Calculated properties

## ilmenite-type NiMnO3 [R-3], transition: Curie
r²SCAN+U fit to orders results
mean-field Curie temperature by the fit to orders: 307 K
Curie-Weiss temperature by the fit to orders: -181 K
magnon bandwidth by the fit to orders: 77 meV
spin-wave stiffness by the fit to orders: 520 meV Å²